{"formula": "CoAl", "sg": "R-3m", "case": "neutral Al-on-Co antisite, 32-atom cell, Al-rich", "xc": "DFT (PBEsol)", "formation energy [eV]": -0.21}
{"formula": "Pb2TiNbO6", "sg": "P4/mmm, #123", "case": "neutral Pb vacancy, 30-atom cell, chemical potentials of the pure elements", "xc": "SevenNet-0 (machine-learned potential)", "formation energy [eV]": -1.64}